Simulation summary

crystal	space group	system	method	remark	surface energy γ [J/m²]
(010) InGaAlP3 surface	Cm	5.9 Å slab	SevenNet-0+D3(BJ) (machine-learned potential)	-	0.95
(010) M'-yttrium orthotantalate surface	-	11.1 Å slab	MACE-MPA-0+D3(BJ) (machine-learned potential)	-	0.92
(110) Ta2V3CN4 surface	I4/mmm	8.4 Å slab	DFT (PBE)	doubtful: it includes the strain energy of another functional's geometry	1.03
TiNbO4	Cmmm	(010) surface, 10.1 Å film	MACE-MPA-0 (machine-learned potential)	-	0.54
(001) KSbS2 surface	C2/c	5.9 Å slab	DFT (PBE)	-	0.12
In4AlP2As3	I-4m2	(100) surface, 8.4 Å film	DFT (PBEsol)	-	0.64
(10-11) rhombohedral trinickel disulphide surface	-	12.2 Å slab	DFT (PBE)	-	0.66
(100) YFeNiSi2 surface	I-4m2	7.7 Å slab	DFT (PBE)	doubtful: it includes the strain energy of another functional's geometry	2.04
(11-20) GeSiCSn surface	R3m	7.5 Å slab	BLYP	doubtful: it includes the strain energy of another functional's geometry	0.88
(100) ordered Ga0.5Al0.5N surface	P-4m2	14.1 Å slab	SevenNet-0 (machine-learned potential)	-	1.91
(100) BaNiS2 surface	P4/nmm	10.8 Å slab	DFT (PBEsol)	-	0.71
(010) ordered Sr0.5Ca0.5Cd2Sb2 surface	C2/m	7.0 Å slab	AM05	doubtful: it includes the strain energy of another functional's geometry	0.55